Relaxed structures from a DFT study of AlI3 adsorbed on Al/Sc-terminated Al3Sc(111) precovered with 16.4 Al per nm²

They can include metastable forms and reference structures, such as a clean host or a free molecule. Learned potentials proposed many of the starting structures, and made any amorphous part.

A slab (Al68I3Sc16), relaxed in rev-vdW-DF2 with the first 32 atoms held:
87
Lattice="11.5808 0 0 -5.7904 10.0292 0 0 0 27.5" pbc="T T F"
Sc 0 0 6
Al 2.895 0 6
Sc 5.79 0 6
Al 8.686 0 6
Al -1.448 2.507 6
Al 1.448 2.507 6
Al 4.343 2.507 6
Al 7.238 2.507 6
Sc -2.895 5.015 6
Al 0 5.015 6
Sc 2.895 5.015 6
Al 5.79 5.015 6
Al -4.343 7.522 6
Al -1.448 7.522 6
Al 1.448 7.522 6
Al 4.343 7.522 6
Al 1.448 0.836 8.364
Al 4.343 0.836 8.364
Al 7.238 0.836 8.364
Al 10.133 0.836 8.364
Sc 0 3.343 8.364
Al 2.895 3.343 8.364
Sc 5.79 3.343 8.364
Al 8.686 3.343 8.364
Al -1.448 5.85 8.364
Al 1.448 5.85 8.364
Al 4.343 5.85 8.364
Al 7.238 5.85 8.364
Sc -2.895 8.358 8.364
Al 0 8.358 8.364
Sc 2.895 8.358 8.364
Al 5.79 8.358 8.364
Al 0.003 1.692 10.72
Al 5.793 1.702 10.722
Sc 8.692 1.672 10.736
Al 4.335 4.191 10.711
Al 2.875 6.707 10.737
Al -4.323 9.185 10.72
Al -1.484 9.188 10.736
Al 1.43 9.193 10.72
Al 4.325 9.191 10.696
Sc 2.883 1.68 10.766
Al -1.465 4.193 10.784
Al 1.431 4.184 10.754
Al 7.25 4.177 10.801
Al -2.896 6.661 10.769
Sc -0.004 6.69 10.771
Sc 5.779 6.69 10.758
Sc 5.745 0.04 13.021
Sc 5.767 10.001 12.972
Al 8.62 0.008 13.057
Al -1.398 2.486 13.114
Al 4.356 2.562 13.078
Al 5.82 4.989 13.135
Sc 2.933 5.054 13.052
Al -4.349 7.53 13.109
Al -1.44 7.537 13.141
Al 4.306 7.572 13.131
Al 0.071 5.067 13.156
Al 2.873 0.004 13.264
Al 1.441 2.478 13.283
Al 7.242 2.496 13.285
Al 1.43 7.562 13.334
Sc -2.852 4.999 13.352
Al 7.132 0.485 15.472
Al 4.58 1.365 15.452
Al -0.455 3.843 15.475
Al 4.349 4.095 15.474
Al -2.903 7.242 15.47
Al 6.256 8.438 15.486
Al -0.717 8.772 15.453
Al 3.833 9.52 15.463
Al 0.106 1.194 15.596
Al 9.045 2.302 15.645
Al 1.76 5.394 15.658
Al 6.551 5.669 15.691
Al 4.051 6.796 15.7
Al 2.156 2.712 16.018
Al -3.259 9.926 16.411
Al -0.606 6.316 16.479
Al 1.708 7.991 16.529
Al 6.613 3.003 16.589
Al -2.765 4.789 16.721
Al 5.518 0.174 17.815
I -2.66 9.58 19.104
I 6.103 2.508 19.235
I 1.481 8.477 19.221

A slab (Al68I3Sc16), relaxed in rev-vdW-DF2 with the first 32 atoms held:
87
Lattice="11.5808 0 0 -5.7904 10.0292 0 0 0 27.5" pbc="T T F"
Sc 0 0 6
Al 2.895 0 6
Sc 5.79 0 6
Al 8.686 0 6
Al -1.448 2.507 6
Al 1.448 2.507 6
Al 4.343 2.507 6
Al 7.238 2.507 6
Sc -2.895 5.015 6
Al 0 5.015 6
Sc 2.895 5.015 6
Al 5.79 5.015 6
Al -4.343 7.522 6
Al -1.448 7.522 6
Al 1.448 7.522 6
Al 4.343 7.522 6
Al 1.448 0.836 8.364
Al 4.343 0.836 8.364
Al 7.238 0.836 8.364
Al 10.133 0.836 8.364
Sc 0 3.343 8.364
Al 2.895 3.343 8.364
Sc 5.79 3.343 8.364
Al 8.686 3.343 8.364
Al -1.448 5.85 8.364
Al 1.448 5.85 8.364
Al 4.343 5.85 8.364
Al 7.238 5.85 8.364
Sc -2.895 8.358 8.364
Al 0 8.358 8.364
Sc 2.895 8.358 8.364
Al 5.79 8.358 8.364
Al -0.001 1.686 10.722
Al 5.791 1.704 10.72
Sc 8.69 1.671 10.735
Al 4.335 4.19 10.709
Al 2.874 6.706 10.736
Al -4.327 9.187 10.722
Al -1.484 9.191 10.731
Al 1.429 9.191 10.718
Al 4.324 9.189 10.695
Sc 2.878 1.681 10.771
Al -1.465 4.194 10.787
Al 1.433 4.183 10.752
Al 7.252 4.178 10.793
Al -2.894 6.664 10.769
Sc -0.006 6.687 10.771
Sc 5.78 6.691 10.759
Sc 5.744 0.047 13.011
Sc 2.939 5.045 13.049
Sc 5.76 9.994 12.977
Al 8.619 0.011 13.054
Al -1.401 2.493 13.114
Al 4.358 2.558 13.068
Al 5.821 4.991 13.128
Al -4.345 7.534 13.11
Al 4.304 7.565 13.132
Al 0.077 5.044 13.195
Al -1.434 7.544 13.157
Al 2.873 0.003 13.269
Al 1.436 2.473 13.307
Al 7.243 2.499 13.29
Sc -2.857 5.014 13.307
Al 1.432 7.556 13.304
Al 7.145 0.465 15.465
Al 4.625 1.387 15.453
Al -0.339 3.688 15.546
Al 4.397 4.075 15.457
Al -2.944 7.26 15.508
Al 6.233 8.402 15.498
Al -0.763 8.827 15.467
Al 3.816 9.47 15.461
Al 0.159 1.085 15.643
Al 9.087 2.247 15.65
Al 6.582 5.635 15.681
Al 4.06 6.763 15.698
Al 1.871 5.269 15.758
Al -0.577 6.245 15.813
Al 2.219 2.628 16.039
Al -3.227 9.893 16.43
Al 1.647 7.913 16.463
Al 6.678 3.006 16.563
Al -2.686 4.785 16.647
Al 5.549 0.178 17.823
I -2.642 9.634 19.122
I 6.173 2.513 19.214
I 1.436 8.424 19.169

A slab (Al68I3Sc16), relaxed in rev-vdW-DF2 with the first 32 atoms held:
87
Lattice="11.5808 0 0 -5.7904 10.0292 0 0 0 27.5" pbc="T T F"
Sc 0 0 6
Al 2.895 0 6
Sc 5.79 0 6
Al 8.686 0 6
Al -1.448 2.507 6
Al 1.448 2.507 6
Al 4.343 2.507 6
Al 7.238 2.507 6
Sc -2.895 5.015 6
Al 0 5.015 6
Sc 2.895 5.015 6
Al 5.79 5.015 6
Al -4.343 7.522 6
Al -1.448 7.522 6
Al 1.448 7.522 6
Al 4.343 7.522 6
Al 1.448 0.836 8.364
Al 4.343 0.836 8.364
Al 7.238 0.836 8.364
Al 10.133 0.836 8.364
Sc 0 3.343 8.364
Al 2.895 3.343 8.364
Sc 5.79 3.343 8.364
Al 8.686 3.343 8.364
Al -1.448 5.85 8.364
Al 1.448 5.85 8.364
Al 4.343 5.85 8.364
Al 7.238 5.85 8.364
Sc -2.895 8.358 8.364
Al 0 8.358 8.364
Sc 2.895 8.358 8.364
Al 5.79 8.358 8.364
Sc 2.88 1.683 10.747
Al 5.787 1.692 10.706
Al 1.428 4.175 10.733
Al 4.352 4.184 10.72
Al 2.885 6.707 10.703
Sc 5.785 6.677 10.745
Al -4.338 9.191 10.721
Al -1.467 9.193 10.701
Al 1.454 9.189 10.728
Al 4.341 9.203 10.722
Al -0.002 1.69 10.754
Sc 8.692 1.67 10.781
Al -1.469 4.185 10.783
Al 7.245 4.177 10.797
Al -2.897 6.655 10.771
Sc 0.006 6.686 10.755
Sc 5.736 0.016 12.974
Sc 2.898 5.082 13.014
Sc -5.765 10.016 13.046
Al 2.907 0.025 13.132
Al 7.227 2.474 13.135
Al 4.354 2.577 13.088
Al -1.471 7.541 13.124
Al 7.23 7.518 13.109
Al 4.319 7.583 13.072
Al -1.385 2.48 13.222
Al 0.016 4.983 13.151
Al 5.778 5.033 13.232
Al 1.416 7.558 13.246
Al 8.618 0.008 13.252
Al 1.47 2.519 13.325
Sc -2.884 5.002 13.298
Al 5.749 8.3 15.449
Al 3.949 4.108 15.491
Al 1.472 5.165 15.486
Al 3.553 6.755 15.486
Al -1.181 8.886 15.486
Al 6.821 0.49 15.583
Al 4.348 1.492 15.552
Al 6.489 3.343 15.579
Al -0.981 6.27 15.577
Al -3.414 7.195 15.621
Al -0.268 1.102 15.695
Al 8.816 2.207 15.701
Al -3.682 9.982 15.733
Al -0.683 3.709 15.773
Al 3.414 9.477 15.946
Al 1.17 7.831 16.405
Al 1.878 2.604 16.474
Al 8.567 4.783 16.622
Al 5.959 5.806 16.59
Al 2.909 5.326 17.849
I 1.396 7.295 19.114
I 1.975 3.068 19.197
I 5.264 5.777 19.259

A slab (Al68I3Sc16), relaxed in rev-vdW-DF2 with the first 32 atoms held:
87
Lattice="11.5808 0 0 -5.7904 10.0292 0 0 0 27.5" pbc="T T F"
Sc 0 0 6
Al 2.895 0 6
Sc 5.79 0 6
Al 8.686 0 6
Al -1.448 2.507 6
Al 1.448 2.507 6
Al 4.343 2.507 6
Al 7.238 2.507 6
Sc -2.895 5.015 6
Al 0 5.015 6
Sc 2.895 5.015 6
Al 5.79 5.015 6
Al -4.343 7.522 6
Al -1.448 7.522 6
Al 1.448 7.522 6
Al 4.343 7.522 6
Al 1.448 0.836 8.364
Al 4.343 0.836 8.364
Al 7.238 0.836 8.364
Al 10.133 0.836 8.364
Sc 0 3.343 8.364
Al 2.895 3.343 8.364
Sc 5.79 3.343 8.364
Al 8.686 3.343 8.364
Al -1.448 5.85 8.364
Al 1.448 5.85 8.364
Al 4.343 5.85 8.364
Al 7.238 5.85 8.364
Sc -2.895 8.358 8.364
Al 0 8.358 8.364
Sc 2.895 8.358 8.364
Al 5.79 8.358 8.364
Al 0.003 1.693 10.714
Al 5.793 1.69 10.73
Al 1.428 4.172 10.729
Al 4.342 4.177 10.723
Sc -0.015 6.698 10.743
Al 2.885 6.693 10.709
Sc 5.775 6.685 10.745
Al -4.34 9.188 10.714
Al -1.458 9.197 10.7
Al 1.452 9.197 10.708
Al 4.325 9.197 10.731
Sc 2.909 1.682 10.792
Sc 8.68 1.671 10.773
Al -1.482 4.194 10.768
Al 7.248 4.184 10.787
Al -2.919 6.677 10.787
Sc 0.017 0.031 13.004
Sc 2.875 5.027 13.028
Sc -0.005 9.999 13.01
Al -1.423 2.522 13.128
Al 0.012 5.042 13.099
Al 5.753 4.961 13.111
Al -1.496 7.542 13.134
Al 1.486 7.525 13.074
Al 4.369 7.558 13.098
Al -2.891 9.996 13.085
Al 1.437 2.506 13.18
Al 7.175 2.499 13.218
Al 7.221 7.543 13.206
Al 2.891 10.026 13.216
Al 4.328 2.499 13.35
Sc 8.674 5.014 13.312
Al -1.514 9.384 15.423
Al 1.853 0.426 15.518
Al -0.542 1.465 15.529
Al 8.588 2.664 15.548
Al -0.773 4.113 15.539
Al 4.139 4.495 15.526
Al 1.361 5.733 15.515
Al 6.428 6.008 15.494
Al 1.023 8.425 15.539
Al 5.653 8.645 15.538
Al 6.523 1.055 15.608
Al 3.553 7.12 15.616
Al -1.188 6.765 15.676
Al 1.72 3.104 15.844
Al 3.209 9.898 16.049
Al 4.067 1.921 16.243
Al -3.534 7.915 16.605
Al 8.616 5.093 16.663
Al 6.296 3.518 16.76
Al 8.374 5.259 19.175
I -3.733 7.946 19.361
I 6.001 3.889 19.459
I -1.724 4.617 21.1

A slab (Al68I3Sc16), relaxed in rev-vdW-DF2 with the first 32 atoms held:
87
Lattice="11.5808 0 0 -5.7904 10.0292 0 0 0 27.5" pbc="T T F"
Sc 0 0 6
Al 2.895 0 6
Sc 5.79 0 6
Al 8.686 0 6
Al -1.448 2.507 6
Al 1.448 2.507 6
Al 4.343 2.507 6
Al 7.238 2.507 6
Sc -2.895 5.015 6
Al 0 5.015 6
Sc 2.895 5.015 6
Al 5.79 5.015 6
Al -4.343 7.522 6
Al -1.448 7.522 6
Al 1.448 7.522 6
Al 4.343 7.522 6
Al 1.448 0.836 8.364
Al 4.343 0.836 8.364
Al 7.238 0.836 8.364
Al 10.133 0.836 8.364
Sc 0 3.343 8.364
Al 2.895 3.343 8.364
Sc 5.79 3.343 8.364
Al 8.686 3.343 8.364
Al -1.448 5.85 8.364
Al 1.448 5.85 8.364
Al 4.343 5.85 8.364
Al 7.238 5.85 8.364
Sc -2.895 8.358 8.364
Al 0 8.358 8.364
Sc 2.895 8.358 8.364
Al 5.79 8.358 8.364
Al 0.004 1.68 10.732
Al 5.788 1.692 10.718
Sc 8.682 1.657 10.711
Al -1.462 4.183 10.748
Al 4.328 4.193 10.741
Sc -0.017 6.694 10.738
Al -1.47 9.196 10.716
Al 1.44 9.188 10.712
Al 4.349 9.191 10.739
Sc 2.886 1.686 10.752
Al 1.424 4.189 10.76
Al 7.232 4.17 10.769
Al -2.911 6.677 10.765
Al 2.881 6.697 10.764
Sc 5.785 6.688 10.772
Al -4.334 9.193 10.754
Sc 5.778 0.005 13.042
Al 10.125 2.518 13.035
Sc 0.024 0.01 13.124
Al 1.419 2.521 13.132
Al 4.35 2.503 13.101
Al 0 5.029 13.139
Al 5.771 4.97 13.142
Al -1.45 7.537 13.099
Al 4.325 7.571 13.149
Al 2.868 10.026 13.053
Al 7.204 2.488 13.164
Sc 2.885 5.034 13.153
Al -4.326 7.514 13.18
Al 1.433 7.559 13.155
Al -2.861 10.012 13.17
Sc 8.666 4.997 13.251
Al 7.315 0.584 15.442
Al 8.646 2.939 15.45
Al -0.272 8.408 15.448
Al 4.074 9.493 15.416
Al 1.821 0.833 15.517
Al 4.557 1.075 15.469
Al -0.524 1.893 15.478
Al 4.325 3.918 15.473
Al 1.371 6.145 15.53
Al -2.596 6.855 15.467
Al 1.656 3.509 15.65
Al 6.5 8.309 15.649
Al 6.613 5.511 15.67
Al 4.13 6.691 15.663
Al -0.867 4.648 15.752
Al 6.378 2.847 16.782
Al 2.153 8.316 16.812
Al -2.583 9.086 16.834
Al 8.585 4.897 17.329
Al 5.8 0.055 17.756
I 6.031 2.473 19.392
I 2.092 8.631 19.415
I -2.238 8.953 19.431
